First-principles data

According to DFT-r2SCAN, AlFe₆Ge [R-3m] has a largest atomic moment of 2.68 μB, a magnetisation of 1.78 T, a size of the spin polarisation at Fermi level of 63 % and a lead of parallel spins over the best other order of 28 meV per magnetic atom.
At the HSE06 with spin-orbit coupling level, Pb4Bi2Se7 [C2/m] shows an excess of the least direct gap over the band gap by HSE06 with spin-orbit coupling of 0.11 eV and a narrowing of HSE06's band gap by spin-orbit coupling of 0.42 eV.
At the DFT-r2SCAN level, VZrHf₁₄O₃₂ [P1] shows a bulk modulus of 203 GPa.
According to GW (G0W0@r2SCAN), HgMg₂Se₃ [Cc] (start: r²SCAN) has a theoretical band gap of 2.74 eV.
At the DFT (LDA) level, the (211) surface of L10 TiGa [P4/mmm] shows a surface energy of 2.00 J/m2.
According to r2SCAN+rVV10, the (210) surface of ZrW2O8 [P213] (remark: a learned potential puts a cut that couldn't be used 0.22 J/m² lower) has a semilocal electron affinity of 4.44 eV and a semilocal ionisation energy of 8.60 eV.
At the r2SCAN+rVV10 level, ordered CdTe₀.₅Se₀.₅ [I-42d] (face: (1 0 2)) shows a mean surface energy of the equilibrium shape of 0.42 J/m², a share of the equilibrium shape on its main form of face of 63 %, a flatness of the equilibrium shape of 1, an elongation of the equilibrium shape of 1, a sphericity of the equilibrium shape of 0.91 and a formation energy of a 5 nm particle of -0.507 eV per atom.
At the DFT-r2SCAN level, Hf2O(PO4)2 [Cmce] shows a volume of 13.1 Å³/atom.
According to DFT-r2SCAN, the (310) surface of K2Ag4In3 [C2/m] has a surface energy of 0.39 J/m2.
At the r2SCAN+rVV10 level, ZnMg₂S₃ [Cmc2₁] shows a magnetic moment of 0.00 μB/atom.
According to r2SCAN+rVV10, titanium(IV) carbonate(011) surface [P2₁/c] has a surface energy of 0.76 J/m2.
According to DFT-r2SCAN, the (131) surface of Sc4GeS2 [Cmcm] has a surface energy of 1.07 J/m2.